wurtzite ZnTe, +1% biaxial strain parallel to (11$\bar{2}$0)
functional: r2SCAN meta-GGA
energy difference ΔE with respect to the unstrained lattice: 1.707 meV per atom
average in-plane normal stress (+ tensile, − compressive): 0.953 GPa

TiNi2 in Cmcm, +2% uniaxial strain along [010]
functional: HSE06 hybrid DFT
remark: without LO-TO splitting
highest Γ-point phonon frequency: 292 cm^-1

sodium iron oxide (NaFeO$_{3}$) in #148
functional: r2SCANh
magnetic moment: 0.00 μB per atom

manganese osmium silicide (MnOsSi$_{4}$) in #123
functional: HSE06 hybrid DFT
average volume per atom: 13.5 Å³/atom

S1 Sc2 Se1 Te1 in #11
functional: rVV10
bulk modulus K: 33 GPa

RhAlCu6 in P4/mmm
functional: DFT (PBEsol)
formation energy per atom: -0.09 eV atom⁻¹

MgCdZn2Se4 in I-42m
functional: DFT (PBEsol)
elastic-constant Debye temperature T$_{D}$: 233.8 K

silver cadmium indium sulfide (AgCd$_{2}$InS$_{4}$) in #121, under an applied pressure of 3 GPa
functional: GW (G₀W₀@HSE06)
computed lowest direct band-gap energy E$_{dir}$: 2.059 eV

Cd3 Hg1 S2 Se2 in #25
functional: PET-OMAD-S (machine-learned potential)
formation energy per atom: -0.49 eV atom⁻¹

LiTlS in P3m1
functional: PET-OMat-S (machine-learned potential)
VRH shear modulus G: 5.31 GPa
isotropic Young's modulus in the Voigt–Reuss–Hill (VRH) scheme: 14.27 GPa
elastic stiffness c11: 39.88 GPa
elastic stiffness c12: 16.21 GPa
elastic stiffness c13: 2.40 GPa
elastic stiffness c33: 24.26 GPa

strontium vanadium oxide (SrV$_{2}$O$_{6}$) in #12
functional: DFT (PBEsol)
formation energy per atom: -2.63 eV atom⁻¹

Hf1 S1 Se3 Sn1 in #156
functional: PET-OMat-S+D3(BJ) (machine-learned potential)
remark: without LO-TO splitting
highest Γ-point phonon frequency: 320 cm^-1

chalcopyrite CdSiAs2 in I-42d
functional: r2SCAN meta-GGA
formation energy per atom: -0.20 eV atom⁻¹
experimental value: formation enthalpy -74.5 kJ/mol

tantalum gallium carbide (Ta$_{2}$GaC) in #166
functional: PET-MAD-S 1.6 (machine-learned potential)
VRH shear modulus G: 64.71 GPa
isotropic Young's modulus in the Voigt–Reuss–Hill (VRH) scheme: 172.3 GPa
E − E(R3m): 42.50 meV per atom
ν$_{VRH}$: 0.331
longitudinal acoustic velocity (polycrystalline average): 4.440 km s⁻¹
shear sound speed (polycrystalline): 2.232 km s⁻¹

Na2TlSbSe4 in I-42m, tetragonal, using the Na2TlPSe4 cell parameters
functional: r2SCAN meta-GGA
computed electronic band gap: 1.86 eV

barium tungsten oxide (Ba$_{2}$WO$_{4}$) in #139
functional: r2SCAN meta-GGA
formation energy per atom: -2.64 eV atom⁻¹